* amorphous HfO2 with 6.7 OH per nm², reaction Hf(NMe2)4 → HfC8H24N4(H)* (in which the surface's O-H bond parts, with what it took from the surface in brackets; Hf(NMe2)4 = tetrakis(dimethylamido)hafnium) at a full inhibitor layer of trichloro(propyl)silane (bound by Si(nPr)Cl3 + H* → SiC3H7Cl2* + HCl; 2.5 per nm²), 1.19 nm² cell, gas at 10 Pa: transition-state theory on optB88-vdW//r2SCAN+rVV10 (remark: not checked against measurements; one patch of a glass that a learned potential made; with estimated vibrations) Arrhenius activation energy referenced to the adsorbed state at 250 °C 0.42 eV, base-10 logarithm of the unimolecular rate constant from the adsorbed state in s⁻¹ at 250 °C 5.5, log10(forward TOF / s⁻¹) at 250 °C, without the back reaction -0.1